Computed values

Compound & Symmetry & Case & Method & Remark & Result & measured \\
\hline
lutetium monosilicide & Cmcm & - & r2SCAN meta-GGA & - & lattice constant b 10.23 Å & - \\
GaAl7 & Cmmm & -3% uniaxial strain along [010] & GGA-PBEsol & - & lattice constant b 11.03 Å; density 3.322 g/cc & - \\
As4Se3S3 & - & two-dimensional structure, uniaxial strain of +2% parallel to the shortest primitive vector & GGA-PBE & - & lattice constant b 11.67 Å; average nearest-neighbor distance 2.332 Å; separation of the outermost nuclei along the surface normal 2.741 Å; shortest As nearest-neighbour distance 2.279 Å; maximum first-shell bond length around arsenic 2.451 Å; resulting in-plane strain in the transverse direction -0.434 % & - \\
Sn8CuAu & C222 & - & GGA-PBEsol & doubtful: the k-mesh, or the interpolation on it, may be too coarse & lattice constant b 11.61 Å; length of lattice vector c 6.452 Å; density 8.337 g/cc; average nearest-neighbor distance 2.772 Å; shortest Au nearest-neighbour distance 2.858 Å; maximum first-shell bond length around gold 2.895 Å & - \\
Li4GeCO6 & C2 & under 12 GPa pressure & r2SCAN meta-GGA & - & lattice constant b 5.177 Å; length of lattice vector c 5.284 Å; density 3.388 g/cc; average nearest-neighbor distance 1.607 Å; shortest O nearest-neighbour distance 1.255 Å; maximum first-shell bond length around oxygen 1.884 Å & - \\
Zn4Cu2AuPt & Pmmm & - & GGA-PBEsol & - & lattice constant b 5.543 Å; length of lattice vector c 5.575 Å; density 11.92 g/cc; average nearest-neighbor distance 2.607 Å & - \\
LiNiF4 & Cmmm & - & GGA-PBE & doubtful & lattice constant b 6.897 Å & - \\
Sn2SSe & - & two-dimensional structure & GGA-PBE & doubtful & lattice constant b 4.405 Å & - \\
TaScCl8 & P2 & - & PBE+D3(BJ) & doubtful & lattice constant b 7.271 Å & - \\
Ag2FBr & Amm2 & at 12 GPa & GGA-PBEsol & doubtful & lattice constant b 3.563 Å & - \\
CuInF4 & C2/m & -0.8% biaxial strain in the (001) plane & GGA-PBEsol & doubtful & lattice constant b 7.266 Å & - \\
manganese monotelluride & Cmcm & - & GGA-PBEsol & - & lattice constant b 7.351 Å; density 7.131 g/cc; average nearest-neighbor distance 2.752 Å & MnTe (α, NiAs type, P63/mmc): density 6.062 g/cm³ (298 K, X-ray unit cell volume) \\
tin(II) oxide & Pmn21 & -1% axial strain in the [001] direction & PBE+D3(BJ) & doubtful & lattice constant b 5.738 Å; length of lattice vector c 3.829 Å; maximum first-shell bond length around oxygen 2.171 Å & - \\
Ba3SnO4 & - & sheet, +1% uniaxial strain along a shortest lattice vector & GGA-PBEsol & - & lattice constant b 7.880 Å; average nearest-neighbor distance 2.321 Å; separation of the outermost nuclei along the surface normal 2.225 Å; shortest Sn nearest-neighbour distance 2.134 Å; maximum first-shell bond length around tin 2.134 Å; resulting in-plane strain in the transverse direction -0.338 % & - \\
GeMoAs2F4 & Amm2 & - & PBE+D3(BJ) & doubtful & lattice constant b 8.761 Å; length of lattice vector c 6.308 Å & - \\
Ru2Ba2N3F3 & Fmm2 & - & GGA-PBE & doubtful & lattice constant b 13.90 Å & - \\
HfTiSi2 & Cmmm & - & r2SCAN meta-GGA & doubtful & lattice constant b 4.486 Å; length of lattice vector c 7.584 Å; mean distance between the hafnium site and the 12 closest atoms 2.884 Å & - \\
CuAlCl4 & Cmmm & at 6 GPa & GGA-PBEsol & - & lattice constant b 8.164 Å; length of lattice vector c 3.441 Å; density 3.593 g/cc; average nearest-neighbor distance 2.289 Å; mean distance between the aluminum site and the 6 closest atoms 2.304 Å & - \\
CrMoO4 & Cmmm & - & GGA-PBE & doubtful: the cell's symmetry or starting geometry may have kept it from a lower structure & lattice constant b 6.739 Å; length of lattice vector c 2.862 Å; density 5.576 g/cc; average nearest-neighbor distance 1.946 Å & - \\
aurous sulfate & - & two-dimensional structure & GGA-PBE & - & lattice constant b 11.32 Å; average nearest-neighbor distance 1.658 Å; separation of the outermost nuclei along the surface normal 1.822 Å & - \\
CuInH2O2 & C2 & - & GGA-PBEsol & doubtful & lattice constant b 5.734 Å & - \\
CoY6Br10 & P-1 & -2% axial strain in the [100] direction & GGA-PBEsol & doubtful: the cells may differ in a second way, such as a distortion that only some of them made, so their differences needn't come from the stated change & lattice constant b 8.940 Å; length of lattice vector c 8.891 Å; density 4.607 g/cc; average nearest-neighbor distance 2.735 Å; shortest Co nearest-neighbour distance 2.504 Å; maximum first-shell bond length around cobalt 2.622 Å & - \\
InCuS & Pma2 & - & rVV10 & doubtful & lattice constant b 4.216 Å; length of lattice vector c 9.978 Å & - \\
TiTa5C6 & Cmmm & +0.75% axial strain in the [100] direction & GGA-PBEsol & doubtful: the k-mesh, or the interpolation on it, may be too coarse & lattice constant b 13.22 Å; shortest Ta nearest-neighbour distance 2.179 Å; maximum first-shell bond length around tantalum 2.244 Å & - \\